Computed values

| compound | symmetry | case | method | remark | density of states within about 0.2 eV of the Fermi level [states/eV per atom] | spin polarisation near the Fermi level [%] |
|---|---|---|---|---|---|---|
| perovskite EuTiO$_{3}$ | Pm-3m | with the lattice vectors of LaTiO$_{3}$ | PBEsol | doubtful | 0.770 | 74.01 |